Computed values

Formula; Symmetry; Theory; Result
tetragonal Al4 Cr1; I4/m; r2SCAN; "imaginary part of the dielectric constant due to interband transitions at 3 eV 25; imaginary part of the dielectric constant due to interband transitions at 5 eV 9.5"
tetragonal As4 Ca2 Pt3 Rh1; P-4m2; r2SCAN; "imaginary part of the dielectric constant due to interband transitions at 0.5 eV 64; imaginary part of the dielectric constant due to interband transitions at 0.75 eV 33; imaginary part of the dielectric constant due to interband transitions at 1 eV 30; imaginary part of the dielectric constant due to interband transitions at 1.25 eV 25; imaginary part of the dielectric constant due to interband transitions at 1.5 eV 22; imaginary part of the dielectric constant due to interband transitions at 2 eV 11"
orthorhombic In1 Nb1 Ti1 Zn1; Pmmm; r2SCAN; "imaginary part of the dielectric constant due to interband transitions at 3 eV 16; imaginary part of the dielectric constant due to interband transitions at 5 eV 10"
EuGdSe2; R-3m; r²SCAN+rVV10; "imaginary part of the dielectric constant due to interband transitions at 0.5 eV 2.8; imaginary part of the dielectric constant due to interband transitions at 0.75 eV 11; imaginary part of the dielectric constant due to interband transitions at 1 eV 11; imaginary part of the dielectric constant due to interband transitions at 1.25 eV 6.6; imaginary part of the dielectric constant due to interband transitions at 1.5 eV 5.8; imaginary part of the dielectric constant due to interband transitions at 2 eV 3.3"
orthorhombic Ag2 Al1 Ga1; Pmm2; r2SCAN; "imaginary part of the dielectric constant due to interband transitions at 0.5 eV 70; imaginary part of the dielectric constant due to interband transitions at 0.75 eV 54; imaginary part of the dielectric constant due to interband transitions at 1 eV 57; imaginary part of the dielectric constant due to interband transitions at 1.25 eV 58; imaginary part of the dielectric constant due to interband transitions at 1.5 eV 44; imaginary part of the dielectric constant due to interband transitions at 2 eV 23"
CaY2GaO; P4/mmm; r2SCAN; "imaginary part of the dielectric constant due to interband transitions at 3 eV 9.4; imaginary part of the dielectric constant due to interband transitions at 5 eV 7.2"
monoclinic Ca3 Cu4 Mg2; C2/m; r2SCAN; "imaginary part of the dielectric constant due to interband transitions at 3 eV 3.7; imaginary part of the dielectric constant due to interband transitions at 5 eV 3.4"
hexagonal Ga1 Si1 Sr1; P63/mmc; r2SCAN; "imaginary part of the dielectric constant due to interband transitions at 0.5 eV 2.2; imaginary part of the dielectric constant due to interband transitions at 0.75 eV 5.3; imaginary part of the dielectric constant due to interband transitions at 1 eV 19; imaginary part of the dielectric constant due to interband transitions at 1.25 eV 7.5; imaginary part of the dielectric constant due to interband transitions at 1.5 eV 3.7; imaginary part of the dielectric constant due to interband transitions at 2 eV 7.5"
Mg6ZnIn2; P-62m; r2SCAN; "imaginary part of the dielectric constant due to interband transitions at 0.5 eV 53; imaginary part of the dielectric constant due to interband transitions at 0.75 eV 48; imaginary part of the dielectric constant due to interband transitions at 1 eV 49; imaginary part of the dielectric constant due to interband transitions at 1.25 eV 46; imaginary part of the dielectric constant due to interband transitions at 1.5 eV 68; imaginary part of the dielectric constant due to interband transitions at 2 eV 28"
CaGa2Si2; P-3m1; r2SCAN; "imaginary part of the dielectric constant due to interband transitions at 3 eV 28; imaginary part of the dielectric constant due to interband transitions at 5 eV 9.0"
monoclinic Ca4 In5 Pt2; P2/m; r2SCAN; "imaginary part of the dielectric constant due to interband transitions at 3 eV 6.9; imaginary part of the dielectric constant due to interband transitions at 5 eV 4.2"
orthorhombic As1 B5 Ni12; Immm; r2SCAN; "imaginary part of the dielectric constant due to interband transitions at 3 eV 9.6; imaginary part of the dielectric constant due to interband transitions at 5 eV 7.7"
rhombohedral Al3 Zn1 Zr2; R-3m; r2SCAN; "imaginary part of the dielectric constant due to interband transitions at 3 eV 17; imaginary part of the dielectric constant due to interband transitions at 5 eV 12"
hexagonal Ni6 P1 Si2; P-62m; r2SCAN; "imaginary part of the dielectric constant due to interband transitions at 3 eV 11; imaginary part of the dielectric constant due to interband transitions at 5 eV 7.9"
tetragonal Al2 Au1 Co1; P4/mmm; r2SCAN; "imaginary part of the dielectric constant due to interband transitions at 3 eV 15; imaginary part of the dielectric constant due to interband transitions at 5 eV 8.2"
PtIn3; Cmcm; r2SCAN; "imaginary part of the dielectric constant due to interband transitions at 3 eV 13; imaginary part of the dielectric constant due to interband transitions at 5 eV 6.2"
In7Sn3Bi2; P2/m; r2SCAN; "imaginary part of the dielectric constant due to interband transitions at 0.5 eV 170; imaginary part of the dielectric constant due to interband transitions at 0.75 eV 98; imaginary part of the dielectric constant due to interband transitions at 1 eV 72; imaginary part of the dielectric constant due to interband transitions at 1.25 eV 50; imaginary part of the dielectric constant due to interband transitions at 1.5 eV 34; imaginary part of the dielectric constant due to interband transitions at 2 eV 21"
rhombohedral Cu1 S3 Se4 Y8; R-3m; r2SCAN; "imaginary part of the dielectric constant due to interband transitions at 0.5 eV 43; imaginary part of the dielectric constant due to interband transitions at 0.75 eV 40; imaginary part of the dielectric constant due to interband transitions at 1 eV 27; imaginary part of the dielectric constant due to interband transitions at 1.25 eV 16; imaginary part of the dielectric constant due to interband transitions at 1.5 eV 10; imaginary part of the dielectric constant due to interband transitions at 2 eV 6.0"
Hf4ZrIn; C2/m; r2SCAN; "imaginary part of the dielectric constant due to interband transitions at 0.5 eV 92; imaginary part of the dielectric constant due to interband transitions at 0.75 eV 59; imaginary part of the dielectric constant due to interband transitions at 1 eV 44; imaginary part of the dielectric constant due to interband transitions at 1.25 eV 34; imaginary part of the dielectric constant due to interband transitions at 1.5 eV 27; imaginary part of the dielectric constant due to interband transitions at 2 eV 20"
cubic Au1 Ir1 Ti6; Pm-3; r2SCAN; "imaginary part of the dielectric constant due to interband transitions at 0.5 eV 68; imaginary part of the dielectric constant due to interband transitions at 0.75 eV 57; imaginary part of the dielectric constant due to interband transitions at 1 eV 52; imaginary part of the dielectric constant due to interband transitions at 1.25 eV 52; imaginary part of the dielectric constant due to interband transitions at 1.5 eV 42; imaginary part of the dielectric constant due to interband transitions at 2 eV 23"
tetragonal Ag4 In1 Sn3 Sr2; P-4m2; r2SCAN; "imaginary part of the dielectric constant due to interband transitions at 3 eV 10; imaginary part of the dielectric constant due to interband transitions at 5 eV 4.8"
monoclinic Pa1 S6 Sn2 Tl2; C2/m; r²SCAN+rVV10; "imaginary part of the dielectric constant due to interband transitions at 3 eV 10; imaginary part of the dielectric constant due to interband transitions at 5 eV 13"
tetragonal Ba1 Ge1 Mg1; P4/nmm; r2SCAN; "imaginary part of the dielectric constant due to interband transitions at 3 eV 18; imaginary part of the dielectric constant due to interband transitions at 5 eV 5.1"
VFeCu; Cmcm; r2SCAN; "imaginary part of the dielectric constant due to interband transitions at 3 eV 19; imaginary part of the dielectric constant due to interband transitions at 5 eV 8.5"